r2SCAN meta-GGA predicts that an O atom (bonded to 3 In and 1 Zn; 2.76 Å from the defect) at an O vacancy (charge 0; the missing O was bonded to 1 In and 3 Zn; nearest metals In at 1.5 Å, Zn at 2.0 Å, Zn at 2.1 Å, Zn at 2.2 Å and Ga at 3.9 Å) in glassy InGaZnO$_4$ (remark: such values missed their lab check; a learned potential made the glass) has a C_Q (e²qQ/h) of ¹⁷O of 2.34 MHz and an EFG asymmetry parameter η of 0.36.
HSE06 on r2SCAN geometries predicts that an O atom (bonded to 2 In, 1 Ga and 1 Zn; 3.51 Å from the defect) at an O vacancy (charge +2; the missing O was bonded to 1 Ga and 3 Zn; nearest metals Zn at 2.1 Å, Zn at 2.4 Å, Ga at 2.5 Å, Ga at 2.9 Å and Zn at 3.2 Å) in amorphous In-Ga-Zn-O (In:Ga:Zn = 1:3:6) (remark: such values missed their lab check; a learned potential made the glass; the structure isn't a minimum in HSE06; includes a lasting rearrangement of the glass) has a C_Q (e²qQ/h) of ¹⁷O of -2.23 MHz.
HSE06 on r2SCAN geometries predicts that an O atom (bonded to 2 In, 1 Ga and 1 Zn at 1.93 to 2.14 Å) in amorphous In-Ga-Zn oxide (In:Ga:Zn = 2:1:2) (defect-free, quenched sample 1) (remark: such values missed their lab check; a learned potential made the glass) has a C_Q (e²qQ/h) of ¹⁷O of -1.95 MHz.
r2SCAN meta-GGA gives an O atom (bonded to 2 Ga at 1.83 to 1.84 Å) in amorphous In-Ga-Zn-O (In:Ga:Zn = 1:3:2) (pristine, quenched model 3) (remark: such values missed their lab check; a learned potential made the glass) a C_Q (e²qQ/h) of ¹⁷O of 4.41 MHz and an EFG asymmetry parameter η of 0.77.
HSE06 on r2SCAN geometries gives an O atom (bonded to 1 In, 1 Ga and 2 Zn at 1.87 to 2.19 Å) in amorphous In-Ga-Zn-O (In:Ga:Zn = 1:1:4) (pristine, quenched model 4) (remark: such values missed their lab check; a learned potential made the glass) a C_Q (e²qQ/h) of ¹⁷O of -1.85 MHz.
HSE06 on r2SCAN geometries predicts that an O atom (bonded to 3 In at 2.07 to 2.12 Å) in amorphous In-Ga-Zn-O (In:Ga:Zn = 2:1:1) (pristine, quenched model 3) (remark: such values missed their lab check; a learned potential made the glass) has a C_Q (e²qQ/h) of ¹⁷O of 3.06 MHz.
r2SCAN meta-GGA predicts that an O atom (bonded to 2 In and 1 Ga at 1.81 to 2.25 Å) in amorphous In-Ga-Zn-O (In:Ga:Zn = 4:2:3) (pristine, quenched model 4) (remark: such values missed their lab check; a learned potential made the glass) has a C_Q (e²qQ/h) of ¹⁷O of 3.84 MHz and an EFG asymmetry parameter η of 0.70.
HSE06 on r2SCAN geometries predicts that an O atom (bonded to 3 In and 1 Zn; 3.39 Å from the defect) at an O vacancy holding two H (charge 0; as two H on metals; the missing O was bonded to 4 In; nearest metals In at 2.3 Å, In at 2.6 Å, In at 2.6 Å, In at 2.8 Å and Zn at 3.0 Å) in amorphous In-Zn mixed oxide with a molar In-to-Zn ratio of 1:2 (remark: such values missed their lab check; a learned potential made the glass) has a C_Q (e²qQ/h) of ¹⁷O of 2.47 MHz.
r2SCAN meta-GGA predicts that an O atom (bonded to 1 In, 1 Ga and 1 Zn; 3.05 Å from the defect) at an O vacancy (charge 0; the missing O was bonded to 1 In and 3 Zn; nearest metals In at 1.7 Å, Zn at 2.0 Å, Zn at 2.3 Å, Zn at 2.5 Å and Zn at 3.4 Å) in amorphous In-Ga-Zn-O (In:Ga:Zn = 3:1:2) (remark: such values missed their lab check; a learned potential made the glass; it may ionize in a larger cell) has a C_Q (e²qQ/h) of ¹⁷O of 5.18 MHz and an EFG asymmetry parameter η of 0.38.
HSE06 on r2SCAN geometries predicts that an O atom (bonded to 2 In and 2 Ga; 2.43 Å from the defect) at interstitial H (charge -1; as H on metal; nearest metals In at 1.9 Å, In at 1.9 Å, Zn at 2.7 Å, In at 3.2 Å and In at 3.3 Å) in amorphous In-Ga-Zn-O (In:Ga:Zn = 3:2:1) (remark: such values missed their lab check; a learned potential made the glass; usually not the lowest form at this charge) has a C_Q (e²qQ/h) of ¹⁷O of 4.02 MHz.
r2SCAN meta-GGA gives an O atom (bonded to 4 In; 2.79 Å from the defect) at interstitial H (charge +1; as a hydroxyl; nearest metals In at 2.6 Å, Zn at 2.6 Å, In at 2.6 Å, In at 2.6 Å and In at 2.7 Å) in amorphous In-Ga-Zn-O (In:Ga:Zn = 5:1:3) (remark: such values missed their lab check; a learned potential made the glass) a C_Q (e²qQ/h) of ¹⁷O of 1.77 MHz and an EFG asymmetry parameter η of 0.68.
r2SCAN meta-GGA predicts that an O atom (bonded to 3 Ga at 1.86 to 1.93 Å) in amorphous Ga-Zn mixed oxide with a molar Ga-to-Zn ratio of 1:1 (pristine, quenched model 2) (remark: such values missed their lab check; a learned potential made the glass) has a C_Q (e²qQ/h) of ¹⁷O of 5.27 MHz and an EFG asymmetry parameter η of 0.18.